Calculated properties

polar orthorhombic (Pca21) HfO2 with Gd on 6.25% of the cation sites and F on 3.12% of the anion sites, stress-free, one quasi-random Hf30Gd2O62F2 cell
functional: r²SCAN+rVV10
effective coordination number of Gd: 6.8
mean bond distance of Gd to its bonded neighbours: 2.282 Å
effective coordination number of Hf: 6.7
mean bond distance of Hf to its bonded neighbours: 2.132 Å
effective coordination number of O: 3.4
mean bond distance of O to its bonded neighbours: 2.135 Å

amorphous indium gallium oxide with an atomic In:Ga ratio of 1:5, Ga atom (bonded to 4 O; 3.60 Å from the defect) at an O vacancy (charge 0; the missing O was bonded to 3 Ga; nearest metals Ga at 1.4 Å, Ga at 1.5 Å, Ga at 2.3 Å, Ga at 2.7 Å and Ga at 3.4 Å)
functional: HSE06 on r²SCAN geometries
remark: such values missed their lab check; a learned potential made the glass; includes a lasting rearrangement of the glass
C_Q(⁷¹Ga): -15.7 MHz

sinoite (disilicon dinitride oxide), complex formed by the N vacancy and an O-on-N antisite, charge -1, spin 1/2, about C1 symmetry, nucleus: Si with 1 O at 1.65 Å, 2 N at 1.75 to 1.77 Å and 1 Si at 2.25 Å, 2.25 Å from the atom with the most spin
functional: HSE06
local spin population from Voronoi analysis: 0.072 electrons
s-projected spin magnetization within the atom's PAW sphere: -0.002 electrons
p-orbital spin population in the atom's PAW sphere: 0.004 electrons
d-orbital spin population in the atom's PAW sphere: 0.011 electrons

the aqueous conversion of [Ta(C4H3O6)(OH)3]⁻ (octahedral, singlet, ligand bound by 1 alcohol O and 2 carboxyl O, protonated at alcohol O) to [Ta(C4H4O6)(OH)4]⁻ (octahedral, singlet, ligand bound by 1 alcohol O and 1 carboxyl O, protonated at alcohol O and carboxyl O), balanced by liquid water; ligand, in any protonation state: L-tartrate
functional: ωB97M-V/SMD//B3LYP-D4 with 12 explicit outer waters and a learned potential's vibrations
remark: not checked against measurements; unsure by about 10 kJ/mol
standard Gibbs free energy change at 25 °C: 19.0 kJ mol⁻¹

gaseous SbF5, name: antimony pentafluoride
functional: ωB97X-D3(BJ)
smallest antimony–fluorine internuclear separation (central atom to ligand): 1.850 Å
longest centre–ligand distance r_max(Sb–F): 1.860 Å
minimum F-Sb-F angle: 90 deg
maximum F-Sb-F angle: 180 deg

MoSi2 in I4/mmm, slip by [100] on (011), between atomic planes 0.98 Å apart
functional: RPBE on r²SCAN geometries
remark: not checked against measurements
γ_us (normal relaxation only): 1854 mJ/m²

monoclinic ZrO2 in P21/c, vacancy of O next to a vacancy of O, charge +1, spin 1/2, on the O site with 4 Zr at a mean 2.21 Å and the O site with 3 Zr at a mean 2.09 Å, about C1 symmetry, nucleus: Zr with 5 O at 2.03 to 2.23 Å, 3.47 Å from the atom with the most spin
functional: PBEsol on HSE06 geometries
remark: hardly checked against measurements for such a metal; much of the isotropic part may be the PAW potential's error; the isotropic part is numerically unsure by about 3 MHz; the orbital term is left out, and may be large; the isotropic part lacks core polarization
⁹¹Zr isotropic hyperfine coupling constant: -21.8 MHz

amorphous gallium zinc oxide with an atomic Ga:Zn ratio of 2:1, O atom (neighbours Ga at 1.81 Å (which has 4 O), Ga at 1.85 Å (4 O), Ga at 2.17 Å (4 O); 2.59 Å from the defect) at an O vacancy holding one H (charge -1; as H on metal; the missing O was bonded to 3 Ga; nearest metals Ga at 1.4 Å, Ga at 1.6 Å, Ga at 2.2 Å, Ga at 3.4 Å and Zn at 3.4 Å)
functional: r2SCAN
remark: not checked against measurements; a learned potential made the glass; metals trap two of the electrons, and in HSE06 such forms are almost never as stable as charge +1; without the cell's charged background, about 0.2 eV higher per unit of positive charge; with the core hole its sign may differ
initial-state chemical shift of the O 1s binding energy from its mean in the defect-free film: -0.17 eV
ΔE_B(O 1s, initial state) with respect to the same site in the defect-free cell: -1.10 eV